Q: What does DFT (PBE) give for GaAlNAs in Pmm2, No. 25?
A: The bulk modulus is 99 GPa.